One impact of a neutral 50 eV Ar atom on bare Si0.5Ge0.5(100), with buckled dimers (p(2×2)) (incident along the normal, aimed at a point 0.1 Å from the highest atom, which is Ge, on a line that passes 0.09 Å from Ge at the top and 1.84 Å from Ge 1.7 Å below the top, slab at 0 K) was studied in r2SCAN molecular dynamics (remark: not checked against measurements; the slab is thin for this impact; one trajectory, not a mean), where its exit angle of the Ge ejected from the back (from the normal, the lower of its 2 distinct values) equals 28 degrees and its exit angle of the Ge ejected from the back (from the normal, the higher of its 2 distinct values) equals 49 degrees.